Simulation summary

With hybrid DFT (HSE06), we obtain for V_O near the a-ZrO₂/a-SiO₂ interface (at a depth of 0.6 Å in amorphous ZrO₂ from interface 2, with 1 Si and 2 Zr nearest neighbors) (remark: one site in one model; a metastable level; a nearby site is lower; a lower state of another sort isn't counted; includes a wider rearrangement of the stack; this method missed its lab check; includes rebonding) a vertical charge transition level above the VBM of amorphous ZrO₂ (charge +1 → 0) of 4.60 eV, a Franck-Condon relaxation energy in charge state 0 after the vertical transition from +1 of 2.03 eV, a vertical charge transition level above the VBM of amorphous ZrO₂ (charge 0 → +1) of 0.96 eV, a Franck-Condon relaxation energy in charge state +1 after the vertical transition from 0 of 1.61 eV and a ΔQ (+1/0) of 26.2 amu^½ Å.